Compound  System  Method  Remark  Result
the aqueous cleavage of the Si-N bond of Si(NHSiH3)2(NH2)-NH2 (a cluster model of silicon nitride) by water  3 further explicit waters, in pure water, associative path  ωB97M-V/C-PCM//B3LYP-D4  this method missed its lab check; ωB97M-V's Si-N barriers are far below those from measured etch rates  overall free-energy barrier ΔG‡ (25 °C, largest climb from the reactants or any earlier minimum) 85.0 kJ mol⁻¹; log10 of the Eyring rate constant per bond (s⁻¹) in pure water at 25 °C -2.1
the aqueous cleavage of the Si-N bond of Si(NHSiH3)2(OH)-NHSiH3 (a cluster model of silicon nitride) by water (helped by H2SO4)  3 further explicit waters, etchant at 1 mol/L, its parts already together, associative path  ωB97M-V/SMD//B3LYP-D4  this method missed its lab check; ωB97M-V's Si-N barriers are far below those from measured etch rates  overall free-energy barrier ΔG‡ (25 °C, largest climb from the reactants or any earlier minimum) 32.0 kJ mol⁻¹; log10 of the per-bond transition state theory rate in s⁻¹ at 25 °C with 1 M preformed etchant complex 7.2
the aqueous cleavage of the Al-O bond of [Al(OH)3-OSi(OH)3]⁻ (a cluster model of a silicate of Al) by H3PO4  3 further explicit waters, etchant at 1 mol/L, a path on which the metal first binds the new group  ωB97M-V/C-PCM//B3LYP-D4  this method missed its lab check; the metal has fewer neighbors than in many solids, so may react far more easily than its film; the metal may hold too few waters; ωB97M-V's barriers on metals are below measured ones; forms with a further bridge, which can be much lower, were left out  overall free-energy barrier ΔG‡ (25 °C, largest climb from the reactants or any earlier minimum) 59.0 kJ mol⁻¹; base-10 logarithm of the per-bond Eyring rate in s⁻¹ at 25 °C and an etchant concentration of 1 mol L⁻¹ 2.5
the aqueous cleavage of the Si-N bond of SiF-NH at a corner of the cage Si4(NH)6, whose other corners bear H (a cluster model of silicon nitride) by HF  3 further explicit waters, etchant at 1 mol/L, an alternative to the lowest path found, associative path  PBE0-D3(BJ)/SMD//B3LYP-D4  this method missed its lab check; ωB97M-V's Si-N barriers are far below those from measured etch rates  overall free-energy barrier ΔG‡ (25 °C, largest climb from the reactants or any earlier minimum) 44.5 kJ mol⁻¹
acidic Si–Ge hydrolysis (cluster: SiH2(GeH3)-GeH3, model for: SiGe, etchant: aq. H3O⁺)  3 additional explicit water molecules, 1 M etchant, direct pathway without adduct formation  r²SCAN-D4/SMD//B3LYP-D4  this method missed its lab check; probably too high, as the hydronium must stay beside the bond; ωB97M-V's barriers for Ge and SiGe are far above those from measured etch rates  overall free-energy barrier ΔG‡ (25 °C, largest climb from the reactants or any earlier minimum) 157.6 kJ mol⁻¹; base-10 logarithm of the per-bond Eyring rate in s⁻¹ at 25 °C and an etchant concentration of 1 mol L⁻¹ -14.8
the aqueous cleavage of the Si-N bond of Si(NH2)3-N(CH3)2 (a cluster model of SiCN) by water  3 further explicit waters, in pure water, associative path  ωB97M-V/C-PCM//B3LYP-D4  this method missed its lab check; ωB97M-V's Si-N barriers are far below those from measured etch rates  overall free-energy barrier ΔG‡ (25 °C, largest climb from the reactants or any earlier minimum) 65.8 kJ mol⁻¹; log10 of the Eyring rate constant per bond (s⁻¹) in pure water at 25 °C 1.3
HF-induced splitting of Si(OH)3-NHCH3 (SiCN model cluster) at its Si–N bond with H3O⁺ as co-reactant under aqueous conditions  3 additional explicit water molecules, 1 M preassociated etchant, associative pathway  LC-ωPBE-D3(BJ)/SMD//B3LYP-D4  this method missed its lab check; ωB97M-V's Si-N barriers are far below those from measured etch rates  overall free-energy barrier ΔG‡ (25 °C, largest climb from the reactants or any earlier minimum) 44.9 kJ mol⁻¹; log10 of the per-bond transition state theory rate in s⁻¹ at 25 °C with 1 M preformed etchant complex 4.9
Hf–N bond cleavage in Hf(OH)3-NH2 (a cluster model of an oxidized hafnium nitride surface) by OH⁻ in aqueous solution  3 additional explicit water molecules, 1 M etchant, hydrolysis  ωB97M-V/C-PCM//B3LYP-D4  this method missed its lab check; the metal has fewer neighbors than in many solids, so may react far more easily than its film; the metal may hold too few waters; ωB97M-V's barriers on metals are below measured ones  overall free-energy barrier ΔG‡ (25 °C, largest climb from the reactants or any earlier minimum) 50.3 kJ mol⁻¹; base-10 logarithm of the per-bond Eyring rate in s⁻¹ at 25 °C and an etchant concentration of 1 mol L⁻¹ 4.0